Formula & Space group & System & Theory & Remark & Result \\
\hline
monoclinic ZrO2 & P21/c & Ir on Zr's site, charge +1, spin 1, about C1 symmetry, nucleus: O with 1 Ir at 2.05 Å and 3 Zr at 2.22 to 2.52 Å, 2.05 Å from the atom with the most spin & PBEsol on HSE06 geometries & the ground state is unsure & isotropic part of the ¹⁷O hyperfine tensor -2.23 MHz; A$_{dip}$(¹⁷O) (A∥ = A$_{iso}$ + 2A_dip) -6.15 MHz; quadrupolar coupling constant χ of oxygen-17 -4.47 MHz; Voronoi spin population of the atom 0.082 electrons \\
monoclinic hafnia & P2$_{1}$/c, #14 & complex of a substitutional In impurity at the Hf site and a substitutional Ta impurity at the Hf site, charge +1, spin 1/2, about C1 symmetry, nucleus: O with 3 Hf at 2.04 to 2.19 Å, 2.7 Å from the atom with the most spin & r²SCAN on HSE06 geometries & in a test radical the isotropic part was over 25% off the all-electron value & isotropic part of the ¹⁷O hyperfine tensor -15.1 MHz; A$_{dip}$(¹⁷O) (A∥ = A$_{iso}$ + 2A_dip) -14.1 MHz \\
α-aluminum oxide & - & complex of a substitutional F impurity at the O site and a substitutional Mg impurity at the Al site, charge -1, spin 1/2, about C1 symmetry, nucleus: O with 4 Al at 1.85 to 2.02 Å, 2.02 Å from the atom with the most spin & HSE06 & this charge is never the stable one & isotropic part of the ¹⁷O hyperfine tensor -89.7 MHz; A$_{dip}$(¹⁷O) (A∥ = A$_{iso}$ + 2A_dip) -5.48 MHz; quadrupolar coupling constant χ of oxygen-17 2.41 MHz; η$_{EFG}$ 0.45; Voronoi spin population of the atom 0.047 electrons; atomic s spin population ρ$_{s}$ (PAW sphere) 0.009 electrons \\